With RPBE, we obtain for diffusion of the N vacancy along the (10-13) twin boundary in WC-type TaN (remark: not checked against measurements) a defect formation energy at the boundary minus that of the same defect in bulk TaN of -2.38 eV.
With LAK on r2SCAN geometries, we obtain for an O atom (bonded to 2 In and 1 Ga at 1.86 to 2.16 Å) in amorphous InGaZnO4 (cooled at 270 K/ps) (defect-free, quenched sample 3) (remark: such values missed their lab check; a learned potential made the glass) a C_Q(¹⁷O) of 5.09 MHz.
With RPBE//rev-vdW-DF2, we obtain for the reaction SiH3SiH2SiH2* → SiH3SiH2* + SiH2* on Si-terminated PtSi(011) (axes b < a < c) an E_a from the adsorbed reactant of 0.87 eV.
Calculations on hexagonal close-packed Zn with PBEsol (remark: not checked against measurements) yield a G/A (ballistic) across (0001) of 0.882 ×10¹⁵ S/m², a G/A (ballistic) across (10-10) of 0.724 ×10¹⁵ S/m², a G/A (ballistic) across (11-20) of 0.772 ×10¹⁵ S/m², a G/A (ballistic) across (10-11) of 0.791 ×10¹⁵ S/m² and an orientation-averaged ballistic conductance per unit area of 0.822 ×10¹⁵ S/m².